formula; symmetry; system; functional; remark; result
tetragonal CuIn2AsS2; I-4m2, tetragonal; P on the S site, 1/10 substitution; PBEsol; -; substitution energy 1.21 eV
monoclinic palladium niobium sulfide PdNb2S6; C2/m, monoclinic; N on the S site (site 1 of 3), 1/18 substitution; HSEsol; -; average DOS within approximately ±0.4 eV of the Fermi level 0.143 states/eV per atom
orthorhombic calcium gallium germanide Ca3Ga2Ge2; Immm, orthorhombic; (010) face, t_film = 11.1 Å; r2SCAN+SOC; -; calculated energy band gap 0.00 eV
monoclinic In7P5Sb2; Cm, monoclinic; Fe on the In site (site 6 of 7), 1/21 substitution; PBEsol; doubtful: the moment doesn't fit the electron count, so bands are partly filled on this k-mesh; "total spin magnetic moment of the cell 4.333 μ_B; largest single-site spin moment (m_max) 3.005 μ_B"